According to GGA-PBEsol, Ga₂TaTi₃C₂ (P3m1) has an elastic stiffness c33 of 284.5 GPa, an elastic stiffness c44 of 124.8 GPa, a polycrystalline Poisson's ratio ν (Hill average) of 0.210, a longitudinal sound velocity vl (polycrystalline) of 6.580 km/s, a polycrystalline transverse sound velocity of 3.985 km/s and an elastic-constant Debye temperature TD of 551.2 K.
At the GGA-PBEsol level, Ga₄HgAs₄S (R3m) shows an elastic stiffness c33 of 139.5 GPa, an elastic stiffness c44 of 32.73 GPa, a polycrystalline Poisson's ratio ν (Hill average) of 0.268, a longitudinal sound velocity vl (polycrystalline) of 4.476 km/s, a polycrystalline transverse sound velocity of 2.522 km/s and an elastic-constant Debye temperature TD of 293.0 K.
According to GGA-PBEsol, RhScLaSi₂ (I-4m2) has an elastic stiffness c33 of 189.9 GPa, an elastic stiffness c44 of 62.78 GPa and a polycrystalline Poisson's ratio ν (Hill average) of 0.339.
According to GGA-PBEsol, ZrY₂As₃ (I4/mmm) has an elastic stiffness c33 of 244.7 GPa, an elastic stiffness c44 of 42.67 GPa, a polycrystalline Poisson's ratio ν (Hill average) of 0.238, a longitudinal sound velocity vl (polycrystalline) of 5.391 km/s, a polycrystalline transverse sound velocity of 3.162 km/s and an elastic-constant Debye temperature TD of 371.5 K.